Simulation summary

Calculations on the reaction [CH3O3S]* + Ru(tmm)(CO)3 → [CH3O3S]Ru(tmm)(CO)2* + CO (Ru(tmm)(CO)3 = tricarbonyl(trimethylenemethane)ruthenium) at a full inhibitor layer of methanesulfonic acid (bound by MeSO3H + OH* → CH3SO3* + H2O; 3.4 per nm²), less one molecule per cell, on amorphous SiO$_2$ film surface with an areal OH density of 4.1/nm² (surface cell area 1.45 nm²) with rev-vdW-DF2//r2SCAN+rVV10 (remark: not checked against measurements; one patch of a glass that a learned potential made; the slab has a lower form) yield a reaction energy before product desorption, relative to the separated reactants of 0.93 eV and a ΔE, separated reactants → separated products of 1.18 eV.

Calculations on an O atom (bonded to 1 In, 1 Ga and 1 Zn at 1.82 to 2.15 Å) in low-density non-crystalline InGaZnO$_4$ (mass density 5.24 g/cm³) (defect-free, melt-quenched sample 7) with r2SCAN with semicore states (remark: such values missed their lab check; a learned potential made the glass) yield a C_Q(¹⁷O) of 5.22 MHz.

With r2SCAN+rVV10, we obtain for Hf(OtBu)4 adsorbed on amorphous HfO2 with 6.7 OH per nm² (molecularly adsorbed at 0.42 per nm²) (remark: one small patch, and a learned potential made the glass) a minimum O-Hf distance between adsorbate O and surface Hf of 2.25 Å, a minimum Hf-O distance between adsorbate Hf and surface O of 2.16 Å, a smallest H-acceptor separation among surface-donated O-H···O hydrogen bonds of 1.61 Å, a largest Hf-O bond length change upon adsorption of 0.316 Å, a largest C-O bond length change upon adsorption of 0.044 Å and a largest C-H bond length change upon adsorption of -0.010 Å.

With RPBE ΔSCF on r2SCAN+rVV10 geometries, we obtain for a C atom (in C2H6N; bonded to 3 H and N; one of 2 alike) of reacted Ta(NMe2)5 (split into C8H24N4Ta (on Ru) and C2H6N (on Ru)) on bare Ru(0001) slab (surface concentration Γ = 0.99 nm⁻²) (remark: not checked against measurements; other products may be lower) a C 1s binding energy shift relative to C bonded to 3 H and N in gas-phase Ta(NMe2)5, with the work function of the adsorbate-free surface added of -0.33 eV.